First-principles data

crystal & space group & theory & lowest zone-center optical phonon frequency (negative if imaginary) [cm^-1] \\
\hline
Cd4SeTe3 & Pm & hybrid DFT (HSE06) & 30.81 \\